Simulation summary

formula  symmetry  system  theory  remark  result
amorphous indium gallium zinc oxide with an atomic ratio of In:Ga:Zn = 5:1:3  -  O atom (bonded to 4 In at 2.12 to 2.17 Å), non-defective cell, melt-quench realization 4  r²SCAN with semicore states  such values missed their lab check; a learned potential made the glass  ¹⁷O C_Q -1.34 MHz
the Σ15 (5-12)[11-2] symmetric tilt grain boundary in rock-salt TiN  -  -  DFT-r2SCAN  -  shortest N-N contact 2.81 Å; nearest-neighbor N-Ti distance (shortest) 1.85 Å; shortest Ti-Ti contact 2.77 Å
*Co(CO)(NO) → *Co(NO) + *CO on CoSi(100) (Co/Si-terminated, Si precoverage 15.4 nm⁻²)  -  in-plane cell area 1.17 nm²  rev-vdW-DF2  this method missed its lab check on clean surfaces' barriers; the surface itself rearranges  reverse activation barrier from the separately adsorbed products 1.20 eV
alpha-Al2O3  -  P-on-Al substitution, charge -4, atom: O with 3 Al at 1.76 to 2.02 Å, 1 P at 1.81 Å and 1 O at 2.22 Å, 1.8 Å from the defect  DFT-r2SCAN  -  net Bader charge on O in the ground state -1.65 e; O Bader charge variation ΔQ with respect to the perfect lattice 0.02 e
electron-induced loss of a singly charged chlorine cation from gas-phase B2Cl4 leaving neutral BCl2BCl and 2 free electrons  -  parent molecule: diboron tetrachloride  r²SCAN-D4//ωB97X-D3(BJ)  not checked against measurements  thermodynamic threshold (T = 0 K) 17.62 eV
amorphous In-Zn oxide (In:Zn = 1:3)  -  In atom (bonded to 6 O; 2.68 Å from the defect) at interstitial H (charge -1; as H on metal; nearest metals Zn at 1.6 Å, Zn at 1.7 Å, In at 2.7 Å, Zn at 2.7 Å and In at 2.8 Å)  HSE06 on r²SCAN geometries  such values missed their lab check, which had only other elements; a learned potential made the glass; usually not the lowest form at this charge  ¹¹⁵In C_Q 218 MHz
an isolated pair of neutral P and Hf atoms  -  lowest electronic state found, head-on collision, by centre-of-mass energy  scalar-relativistic r²SCAN  not checked against measurements  turning-point distance for a collision energy of 1000 eV 0.567 Å; turning-point distance for a collision energy of 3000 eV 0.3984 Å
gas-phase dissociation ScCl2(OMe)⁻ → ScCl(OMe) + Cl⁻  -  -  ωB97M-V//ωB97X-D3(BJ)  not checked against measurements  D(0 K) 2.88 eV
Cu2O(100) with 5.6×10¹⁴ cm⁻² bridging OH (copper native oxide model)  -  reaction Ru(EtCp)2 → C14H17Ru* + H* (by C-H scission, and then H2O leaves to the gas; Ru(EtCp)2 = bis(ethylcyclopentadienyl)ruthenium) at a full inhibitor layer of aniline (bound by aniline + OH* → C6H6N* + H2O; 4.2 per nm²), less one molecule per cell,, supercell area 1.43 nm², p_gas = 10 Pa  transition-state theory on HSE06-D3(BJ)//r²SCAN+rVV10  not checked against measurements; an unconfirmed saddle; with estimated vibrations  Arrhenius parameter Ea for the rate constant from the adsorbed state at 250 °C 1.31 eV; log10 of the first-order rate constant for reaction of the adsorbed species, in s⁻¹, at 250 °C -0.2; base-10 logarithm of the reverse rate coefficient in s⁻¹ at 250 °C 10.2; log10 of the reaction probability per surface collision at 250 °C -15.3
β-Si3N4 (0001) surface with NH2 and NH densities of 6.0 and 6.0 nm⁻², respectively  -  reaction N-H* + Si2Cl6 → N-SiCl3* + SiHCl3 (first ligand exchange; SiCl3 = trichlorosilyl), A = 1.50 nm² per surface cell  transition-state theory on ωB97M-V//r²SCAN+rVV10  r2SCAN+rVV10 missed its lab check on barriers; a higher saddle may lie on the way; other bonds change too  base-10 logarithm of the rate constant (s⁻¹) at 100 °C, with the adsorbed state as the initial state -1.8; base-10 logarithm of the rate constant (s⁻¹) at 200 °C, with the adsorbed state as the initial state 1.5; base-10 logarithm of the rate constant (s⁻¹) at 300 °C, with the adsorbed state as the initial state 3.6; base-10 logarithm of the rate constant (s⁻¹) at 400 °C, with the adsorbed state as the initial state 5.1
clean InAs(001) beta2(2x4)  -  reaction AsH3(g) → AsH2* + H* (dissociative adsorption) at the two atoms of one dimer (bare As and bare As), upper dimer, 2.96 nm² supercell  HSE06-D3(BJ)//r²SCAN+rVV10  r2SCAN+rVV10 missed its lab check on barriers; the saddle may be that of another motion  activation energy from an intermediate 1.51 eV; transition state energy with respect to the isolated reactants 0.55 eV; reverse activation energy from an intermediate 1.55 eV
gas-phase reaction Pd(mmp)2 → Pd(mmp) + mmp  -  mmp: 1-methoxy-2-methyl-2-propoxo  a collision-limit estimate on ωB97M(2)//PBE0-D3(BJ)  not checked against measurements  log₁₀ of the upper-bound high-pressure-limit rate coefficient in s⁻¹ at 200 °C -15.8; log₁₀ of the upper-bound high-pressure-limit rate coefficient in s⁻¹ at 300 °C -9.1; log₁₀ of the upper-bound high-pressure-limit rate coefficient in s⁻¹ at 400 °C -4.4
polar orthorhombic (Pca21) ZrO2 with Y on 6.25% of the cation sites and compensating vacancies on 1.56% of the O sites  -  (111) film, equibiaxial strain -3%, one SQS realization, cell contents Zr30Y2O63  r²SCAN+rVV10  not checked against measurements  a-axis lattice constant 5.207 Å; cell parameter b 5.031 Å; lattice constant c 5.081 Å
splitting of the Si–N linkage of Si(OSiH3)3-NHSiH3 (a molecular model of silicon oxynitride) by the F⁻ anion in aqueous media  -  3 additional explicit H₂O, etchant at 1 mol L⁻¹, associative reaction path  PBE0-D3(BJ)/SMD//B3LYP-D4  this method missed its lab check  relative free energy ΔG of the adduct INT3 at 25 °C with the separated reactants as reference 38.5 kJ/mol; relative Gibbs energy of TS4 (Si-N bond breaking, 25 °C, separated reactants set to zero) 48.3 kJ/mol; relative Gibbs energy of the post-reaction complex (25 °C, separated reactants as zero) 13.6 kJ/mol
a regular Hf-O bond near the interface of orthorhombic Hf0.5Zr0.5O2(100) on amorphous SiO2  -  0.2 Å into the orthorhombic Hf0.5Zr0.5O2 from interface 1, total charge 0, reaction: among the atoms of Hf-O + H2O, a step that breaks Hf-O, O-Si and O-H and forms O-H  DFT-HSE06  one path at one site in one model; a more direct path may be much lower; not checked against measurements  transition-state energy relative to the isolated neutral site and gas-phase H2O 0.13 eV
Si2Cl6 on the (0001) face of hydroxylated hexagonal La2O3 with 10.0 OH/nm²  -  coverage 0.83 per nm², reacted: split into Si2Cl5 (on O) and Cl (on La), 1 Si-Cl bond opened  rev-vdW-DF2//r²SCAN+rVV10  not checked against measurements; one of several forms of this termination; the surface is metastable, as it has a lower form; other products may be lower  reactive adsorption energy from the gas (negative if exothermic) -2.90 eV
HfZrO4  Pc  N on O's site next to a vacancy of O, polar orthorhombic phase, Hf and Zr in alternate (001) planes, charge +3, on the O site with 2 Hf at 2.04 to 2.14 Å and 1 Zr at 2.17 Å and the O site with 2 Zr at 2.03 to 2.16 Å and 1 Hf at 2.13 Å  DFT-r2SCAN  -  Bader charge of one O atom 4.1 Å from the defect center -1.33 e; Bader charge of one O atom 4.2 Å from the defect center -1.32 e; Bader charge of one O atom 4.3 Å from the defect center -1.32 e; Bader charge of one O atom 5.8 Å from the defect center -1.31 e
the reaction CH3N(CH)CH3* + O* → CH3N(C)CH3* + OH* on W(110)  -  -  harmonic transition-state theory on r²SCAN+rVV10//rev-vdW-DF2  the same calculation in rev-vdW-DF2 missed its lab check on barriers  log10 of the forward rate constant in site⁻¹ s⁻¹ at 200 °C and unit coverages 0.7; log10 of the forward rate constant in site⁻¹ s⁻¹ at 300 °C and unit coverages 2.9; log10 of the forward rate constant in site⁻¹ s⁻¹ at 400 °C and unit coverages 4.5; log10(k_rev/s⁻¹) at 300 °C, per site at unit coverages 8.9
amorphous indium gallium zinc oxide with an atomic ratio of In:Ga:Zn = 1:3:2  -  O atom (bonded to 1 In, 1 Ga and 1 Zn; 2.94 Å from the defect) at an O vacancy holding one H (charge -1; as H on metal; the missing O was bonded to 2 In, 1 Ga and 1 Zn; nearest metals Ga at 1.8 Å, In at 1.9 Å, Zn at 2.6 Å, In at 3.0 Å and Ga at 3.6 Å)  HSE06 on r²SCAN geometries  such values missed their lab check; a learned potential made the glass; it may ionize in a larger cell; metals trap two of the electrons, and in HSE06 such forms are almost never as stable as charge +1  ¹⁷O C_Q 5.24 MHz
Mo deposition on an Mo(110) substrate by thermal ALD with sequential exposures to MoOCl3 and then HCOOH  -  doses: 10 Pa for 2 s then 100 Pa for 10 s, with 5 s purges  a mean-field microkinetic model on r²SCAN+rVV10//rev-vdW-DF2 (worse than guessing on published processes)  this model missed its lab check; saturation is unsure, as dense layers rebuild the surface  lowest deposition temperature within the ALD window, scanned from 50 to 400 °C 75 °C; upper temperature limit of the ALD window (scanned from 50 to 400 °C) 75 °C
gas-phase reaction MoCpEt(CO)3 + NH3 → MoCp(NH2)(CO)3 + C2H6  -  -  ωB97M(2)//PBE0-D3(BJ)  not checked against measurements  ΔrH(298 K) -1.7 kJ/mol
amorphous InGaZnO4 with a low mass density of 5.24 g cm⁻³  -  O atom (bonded to 4 In; 3.95 Å from the defect) at an O vacancy (charge 0; the missing O was bonded to 2 In and 2 Zn; nearest metals In at 1.7 Å, Zn at 1.9 Å, In at 2.1 Å, Zn at 2.1 Å and Ga at 3.4 Å)  DFT-r2SCAN  such values missed their lab check; a learned potential made the glass  ¹⁷O C_Q -2.25 MHz; asymmetry ηQ of the quadrupole coupling tensor 0.55
the gas-phase reaction SbH2(OSiMe3) → SbH2 + OSiMe3  -  -  ωB97M-V//PBE0-D3(BJ)  not checked against measurements  bond-breaking enthalpy at 298 K 331.1 kJ/mol; Gibbs energy change on reaction at 298 K and 1 bar 283 kJ/mol; Gibbs energy change on reaction at 500 K and 1 bar 248 kJ/mol; Gibbs energy change on reaction at 700 K and 1 bar 214 kJ/mol
gas-phase bond fission of RuBr2 yielding RuBr + Br  -  -  PBE0-D3(BJ)//ωB97X-D3(BJ)  not checked against measurements; includes a large, rough spin-orbit shift  bond dissociation energy at 0 K 3.38 eV
the aqueous oxidation of the Ge-Ge bond of Ge(OH)3-GeH3 (a cluster model of germanium) by H2O2  -  3 further explicit waters, etchant at 1 mol/L, an alternative to the lowest path found, multistep oxidation  ωB97M-V/SMD//B3LYP-D4  this method missed its lab check; probably too high, as this functional overestimates saddles with a long O-O bond; ωB97M-V's barriers for Ge and SiGe are far above those from measured etch rates  Gibbs free energy barrier at 25 °C (largest rise from the reactants or any preceding minimum) 148.6 kJ/mol
5-atom Ag cluster on Ru(0001), with a full layer of H in fcc hollows  -  most stable flat-lying geometry  r²SCAN+rVV10  -  d_min(Ag-Ag) in the cluster 2.74 Å; minimum distance to surface H atoms 2.08 Å; qB(cluster) 0.66 e; cluster net spin magnetic moment from Hirshfeld analysis 0.0 Bohr magnetons; adhesion energy relative to the free cluster frozen in its supported geometry (positive = bound) 5.01 eV
gas-phase dissociative ionization e⁻ + GaBr3(thf) → GaBr3⁺ + THF + 2 e⁻  -  thf: tetrahydrofuran  ωB97M-V//ωB97X-D3(BJ)  not checked against measurements  thermodynamic threshold (T = 0 K) 11.54 eV
CH4 adsorbed on Si-terminated C54-TiSi2(111)  -  -  rev-vdW-DF2  -  d_C–H of the adsorbed species 1.10 Å
gas-phase reaction IrI⁻ → Ir⁻ + I  -  -  ωB97M-V//ωB97X-D3(BJ)  not checked against measurements; a ground state's spin is unsure  D(0 K) 3.05 eV
decomposition of chemisorbed or physisorbed AlH3Cl to surface-bound AlH3 and Cl on Al/Co-terminated CoAl(110)  -  -  optB88-vdW//rev-vdW-DF2  the same calculation in rev-vdW-DF2 missed its lab check  activation energy (Ea) relative to the adsorbed reactant state 0.14 eV
BBB adsorbed on the Al/Sc termination of Al3Sc(111)  -  -  rev-vdW-DF2  this method missed its lab check  E_f (vs. BH3(g), H2(g)) -1.04 eV
gaseous GeH2(GeH3)  -  name: (germyl)dihydridogermanium  binary-encounter-Bethe (BEB) theory on Hartree-Fock orbitals with an ωB97M-V threshold  not checked against measurements  total electron ionization cross section at 10 eV 0.360 Å²; total electron ionization cross section at 12 eV 0.870 Å²; total electron ionization cross section at 15 eV 2.38 Å²; total electron ionization cross section at 20 eV 4.78 Å²; total electron ionization cross section at 30 eV 7.73 Å²; total electron ionization cross section at 50 eV 9.29 Å²